First-principles data

PBEsol on r²SCAN geometries run on Rh1 Si1 (space group Pnma), vacancy-mediated gold diffusion, substitutional on the Rh site, paired with a Rh vacancy, b < a < c setting (remark: the same calculation in r2SCAN missed its lab check; an upper bound) finished: extrinsic diffusion activation energy (fixed vacancy concentration) = 2.74 eV
PBEsol on r²SCAN geometries run on Si2 Ta1 (space group P6222), vacancy-mediated beryllium diffusion, substitutional on the Si site, paired with V_Si (remark: the same calculation in r2SCAN missed its lab check) finished: extrinsic diffusion activation energy (fixed vacancy concentration) = 0.99 eV
r2SCAN meta-GGA run on C1 Zr1 (space group Fm-3m), vacancy-mediated molybdenum diffusion, substitutional on the Zr site, paired with V_Zr (remark: this method missed its lab check; a lower path may be missing) finished: extrinsic diffusion activation energy (fixed vacancy concentration) = 4.82 eV
PBEsol on r²SCAN geometries run on N1 Nb1 (space group P-6m2), vacancy-mediated gold diffusion, substitutional on the N site, paired with V_N (remark: the same calculation in r2SCAN missed its lab check) finished: extrinsic diffusion activation energy (fixed vacancy concentration) = 2.31 eV
PBEsol on r²SCAN geometries run on NiAl (space group Pm-3m), Sb migration by the vacancy mechanism, on Al's site, paired with a vacancy of Al (remark: the same calculation in r2SCAN missed its lab check; an upper bound) finished: extrinsic diffusion activation energy (fixed vacancy concentration) = 1.61 eV
r2SCAN meta-GGA run on Mo3 Si1 (space group Pm-3n), vacancy-mediated cadmium diffusion, substitutional on the Mo site, paired with V_Mo (remark: this method missed its lab check; an upper bound) finished: extrinsic diffusion activation energy (fixed vacancy concentration) = 1.97 eV
PBEsol on r²SCAN geometries run on Al3 Ru2 (space group I4/mmm), vacancy-mediated calcium diffusion, substitutional on the Al site, paired with V_Al (remark: the same calculation in r2SCAN missed its lab check; an upper bound) finished: extrinsic diffusion activation energy (fixed vacancy concentration) = 0.95 eV
r2SCAN meta-GGA run on Al1 Sc1 (space group Pm-3m), vacancy-mediated iron diffusion, substitutional on the Al site, paired with V_Al (remark: this method missed its lab check; the whole cell distorts, so it may depend on the cell's size; an upper bound) finished: extrinsic diffusion activation energy (fixed vacancy concentration) = 2.80 eV
optB86b-vdW on r²SCAN geometries run on C1 W2 (space group P-31m), vacancy-mediated germanium diffusion, substitutional on the W site, paired with V_W (remark: the same calculation in r2SCAN missed its lab check) finished: extrinsic diffusion activation energy (fixed vacancy concentration) = 1.81 eV
RPBE on r²SCAN geometries run on Ni2Si (space group Pnma), Ag migration by the vacancy mechanism, on Ni's site, paired with a vacancy of Ni, axes b < a < c (remark: the same calculation in r2SCAN missed its lab check) finished: extrinsic diffusion activation energy (fixed vacancy concentration) = 0.90 eV
optB86b-vdW on r²SCAN geometries run on C1 Hf1 (space group Fm-3m), vacancy-mediated aluminum diffusion, substitutional on the Hf site, paired with V_Hf (remark: the same calculation in r2SCAN missed its lab check; a lower path may be missing) finished: extrinsic diffusion activation energy (fixed vacancy concentration) = 3.64 eV
optB86b-vdW on r²SCAN geometries run on C1 Ta1 (space group Fm-3m), vacancy-mediated beryllium diffusion, substitutional on the Ta site, paired with V_Ta (remark: the same calculation in r2SCAN missed its lab check; the lowest pair isn't fully relaxed) finished: extrinsic diffusion activation energy (fixed vacancy concentration) = 4.25 eV
PBEsol on r²SCAN geometries run on AuAl2 (space group Fm-3m), Li migration by the vacancy mechanism, on Al's site, paired with a vacancy of Al (remark: the same calculation in r2SCAN missed its lab check) finished: extrinsic diffusion activation energy (fixed vacancy concentration) = 0.94 eV
optB86b-vdW on r²SCAN geometries run on Mo1 Si2 (space group I4/mmm), vacancy-mediated antimony diffusion, substitutional on the Si site, paired with V_Si (remark: the same calculation in r2SCAN missed its lab check; may not be converged with the cell's size) finished: extrinsic diffusion activation energy (fixed vacancy concentration) = -0.01 eV
r2SCAN meta-GGA run on NbB2 (space group P6/mmm), K migration by the vacancy mechanism, on Nb's site, paired with a vacancy of Nb (remark: this method missed its lab check; the ideal crystal is unstable in this method) finished: extrinsic diffusion activation energy (fixed vacancy concentration) = 6.11 eV
PBEsol on r²SCAN geometries run on N1 Zr1 (space group Fm-3m), vacancy-mediated scandium diffusion, substitutional on the Zr site, paired with V_Zr (remark: the same calculation in r2SCAN missed its lab check) finished: extrinsic diffusion activation energy (fixed vacancy concentration) = 4.55 eV
PBEsol on r²SCAN geometries run on Al1 Os1 (space group Pm-3m), vacancy-mediated potassium diffusion, substitutional on the Al site, paired with V_Al (remark: the same calculation in r2SCAN missed its lab check) finished: extrinsic diffusion activation energy (fixed vacancy concentration) = 2.27 eV
PBEsol on r²SCAN geometries run on Al1 Ir1 (space group Pm-3m), vacancy-mediated chromium diffusion, substitutional on the Ir site, paired with V_Ir (remark: the same calculation in r2SCAN missed its lab check; an upper bound) finished: extrinsic diffusion activation energy (fixed vacancy concentration) = 4.93 eV
RPBE on r²SCAN geometries run on Si2 Ti1 (space group Cmcm), vacancy-mediated ruthenium diffusion, substituting for Ti, with an Ti vacancy partner, cell setting a < c < b (remark: the same calculation in r2SCAN missed its lab check; an upper bound) finished: extrinsic diffusion activation energy (fixed vacancy concentration) = 3.91 eV
PBEsol on r²SCAN geometries run on RhAl (space group Pm-3m), Mn migration by the vacancy mechanism, on Al's site, paired with a vacancy of Al (remark: the same calculation in r2SCAN missed its lab check) finished: extrinsic diffusion activation energy (fixed vacancy concentration) = 2.77 eV
r2SCAN meta-GGA run on Si2 Zr1 (space group Cmcm), vacancy-mediated indium diffusion, on Si's site, paired with a Si vacancy, axes c < a < b (remark: this method missed its lab check) finished: extrinsic diffusion activation energy (fixed vacancy concentration) = 1.22 eV
RPBE on r²SCAN geometries run on Al3 Sc1 (space group Pm-3m), vacancy-mediated bismuth diffusion, substitutional on the Al site, paired with V_Al (remark: the same calculation in r2SCAN missed its lab check) finished: extrinsic diffusion activation energy (fixed vacancy concentration) = 0.54 eV
PBEsol on r²SCAN geometries run on N1 V2 (space group P-31m), vacancy-mediated iridium diffusion, on the V sublattice, in a pair with one V vacancy (remark: the same calculation in r2SCAN missed its lab check) finished: extrinsic diffusion activation energy (fixed vacancy concentration) = 2.28 eV
r2SCAN meta-GGA run on C1 Nb1 (space group Fm-3m), vacancy-mediated tin diffusion, substitutional on the Nb site, paired with V_Nb (remark: this method missed its lab check; an upper bound) finished: extrinsic diffusion activation energy (fixed vacancy concentration) = 4.67 eV
optB86b-vdW on r²SCAN geometries run on N1 Ti1 (space group Fm-3m), vacancy-mediated antimony diffusion, substitutional on the Ti site, paired with V_Ti (remark: the same calculation in r2SCAN missed its lab check) finished: extrinsic diffusion activation energy (fixed vacancy concentration) = 3.36 eV
r2SCAN meta-GGA run on C1 N1 Ti2 (space group I41/amd), vacancy-mediated bismuth diffusion, ordered alloy, substitutional on the Ti site, paired with a Ti vacancy (remark: this method missed its lab check) finished: extrinsic diffusion activation energy (fixed vacancy concentration) = 3.82 eV
r2SCAN meta-GGA run on Ir1 Si1 (space group Pnma), vacancy-mediated manganese diffusion, substitutional on the Ir site, paired with an Ir vacancy, b < a < c setting (remark: this method missed its lab check) finished: extrinsic diffusion activation energy (fixed vacancy concentration) = 2.50 eV
PBEsol on r²SCAN geometries run on Mo1 N1 (space group Pnma), vacancy-mediated rhodium diffusion, substituting for Mo, with an Mo vacancy partner, cell setting b < c < a (remark: the same calculation in r2SCAN missed its lab check; the perfect host can distort, which makes this less sure) finished: extrinsic diffusion activation energy (fixed vacancy concentration) = 2.72 eV
PBEsol on r²SCAN geometries run on Ni3Si (space group Pm-3m), K migration by the vacancy mechanism, on Ni's site, paired with a vacancy of Ni (remark: the same calculation in r2SCAN missed its lab check) finished: extrinsic diffusion activation energy (fixed vacancy concentration) = 0.51 eV
optB86b-vdW on r²SCAN geometries run on Ti5Si3 (space group P63/mcm), Rh migration by the vacancy mechanism, on Ti's site, paired with a vacancy of Ti (remark: the same calculation in r2SCAN missed its lab check) finished: extrinsic diffusion activation energy (fixed vacancy concentration) = 2.44 eV
RPBE on r²SCAN geometries run on Al3 Ni2 (space group P-3m1), vacancy-mediated lanthanum diffusion, substitutional on the Ni site, paired with V_Ni (remark: the same calculation in r2SCAN missed its lab check; an upper bound) finished: extrinsic diffusion activation energy (fixed vacancy concentration) = 1.79 eV
PBEsol on r²SCAN geometries run on Si1 Ti1 (space group Pnma), vacancy-mediated beryllium diffusion, substituting for Si, with an Si vacancy partner, cell setting b < c < a (remark: the same calculation in r2SCAN missed its lab check) finished: extrinsic diffusion activation energy (fixed vacancy concentration) = 2.79 eV